First-principles data

Task: estimate the r2SCAN with spin–orbit coupling result for conduction-band electrons in Ba<sub>3</sub>SiO [Pnma] (remark: The undoped crystal's own electrons and holes change the coefficient by 10 μV/K or more up to 10¹⁹ per cm³ at 600 K and up to 10¹⁹ at 900 K, and the second set's often at heavier doping and lower temperature too. Those values hang on the gap, and on giving electrons and holes the same relaxation time. r2SCAN usually makes a gap too narrow. HSE06 gives these bands a gap of 0.60 eV).
Answer: S (900 K, doping 1e+18 cm⁻³) -34 uV/K, S (900 K, doping 1e+19 cm⁻³) -153 uV/K, S (900 K, doping 1e+20 cm⁻³) -228 uV/K and S (900 K, doping 1e+21 cm⁻³) -102 uV/K

Task: estimate the r2SCAN result for La<sub>2</sub>Si<sub>2</sub>O<sub>7</sub> [C2/m] (remark: has imaginary modes).
Answer: maximum imaginary frequency in the phonon spectrum (given as negative) -17 cm⁻¹, high-frequency edge of the phonon DOS 1079 cm⁻¹ and ω<sub>LO</sub>,max at Γ 1079 cm⁻¹

Task: estimate the HSE06 with spin–orbit coupling result for electrons in AgCu2TaS4 [P-42m].
Answer: S (600 K, doping 1e+18 cm⁻³) -659 uV/K, S (600 K, doping 1e+19 cm⁻³) -461 uV/K, S (600 K, doping 1e+20 cm⁻³) -274 uV/K and S (600 K, doping 1e+21 cm⁻³) -123 uV/K

Task: estimate the r2SCAN result for Sr<sub>3</sub>ZnPdO<sub>6</sub> [R-3c] (remark: without LO-TO splitting).
Answer: highest-frequency Γ mode without LO–TO splitting 610 cm⁻¹

Q: What does r2SCAN with spin–orbit coupling give for hole-type charge carriers in ordered Mg<sub>0.75</sub>Hg<sub>0.25</sub>O [Cmmm] (remark: The undoped crystal's own electrons and holes change the coefficient by 10 μV/K or more up to 10¹⁸ per cm³ at 900 K, and the second set's often at heavier doping and lower temperature too. Those values hang on the gap, and on giving electrons and holes the same relaxation time. r2SCAN usually makes a gap too narrow. HSE06 gives these bands a gap of 2.09 eV)?
A: The largest ratio of power factor to scattering time at 300 K is 16 ×10¹⁰ W/(m K² s), the largest ratio of power factor to scattering time at 600 K is 33 ×10¹⁰ W/(m K² s) and the largest ratio of power factor to scattering time at 900 K is 58 ×10¹⁰ W/(m K² s).

Task: estimate the r2SCAN and HSE06 result for YPdTeO<sub>6</sub> [P-31c].
Answer: high-frequency dielectric constant 4.50, ε<sub>ion</sub> 8.35, index of refraction 2.12, birefringence 0.313, electronic zero-frequency reflectivity R(0) 0.129 and electronic contribution to the polarizability 14.8 Å³ per formula unit

Task: estimate the r2SCAN+rVV10 result for MgGaAlTeSe<sub>3</sub> [P1] (T/K = 300).
Answer: ω at 50% κ<sub>ph</sub> accumulation (100 nm grains) 48 cm⁻¹ and ω at 90% κ<sub>ph</sub> accumulation (100 nm grains) 97 cm⁻¹

Q: What does r2SCAN give for CsReF6 [R-3]?
A: The high-frequency edge of the phonon DOS is 688 cm⁻¹, the average phonon frequency is 252 cm⁻¹, the Debye temperature from the first moment of the phonon density of states is 483 K, the widest phononic band gap is 255 cm⁻¹, the zero-point energy is 46.8 meV per atom and the heat capacity per unit mass at constant volume and 298 K is 0.388 kJ/(kg K).

Task: estimate the HSE06 with spin–orbit coupling result for hole-type charge carriers in ordered Mg<sub>0.25</sub>Zn<sub>0.75</sub>Te [I-42m].
Answer: S (300 K, doping 1e+18 cm⁻³) 474 uV/K, S (300 K, doping 1e+19 cm⁻³) 279 uV/K, S (300 K, doping 1e+20 cm⁻³) 112 uV/K and S (300 K, doping 1e+21 cm⁻³) 31 uV/K

Task: estimate the HSE06 with spin–orbit coupling result for hole-type charge carriers in GaNb<sub>3</sub>O<sub>9</sub> [Pmc2<sub>1</sub>].
Answer: largest ratio of power factor to scattering time at 300 K 14 ×10¹⁰ W/(m K² s), largest ratio of power factor to scattering time at 600 K 21 ×10¹⁰ W/(m K² s) and largest ratio of power factor to scattering time at 900 K 25 ×10¹⁰ W/(m K² s)

Task: estimate the r2SCAN and r2SCAN+rVV10 result for orthorhombic TmCsSiS4 [P212121, orthorhombic] (remark: signs depend on the cell's orientation).
Answer: ionic contribution to the Pockels coefficient r<sub>52</sub> 0.55 pm/V, ionic contribution to the Pockels coefficient r<sub>63</sub> 0.17 pm/V and ionic contribution to the Pockels coefficient r<sub>41</sub> 0.05 pm/V

Task: estimate the r2SCAN result for raspite (PbWO<sub>4</sub>) [P2<sub>1</sub>/c] (T/K = 300).
Answer: ω at 50% κ<sub>ph</sub> accumulation (100 nm grains) 42 cm⁻¹ and ω at 90% κ<sub>ph</sub> accumulation (100 nm grains) 380 cm⁻¹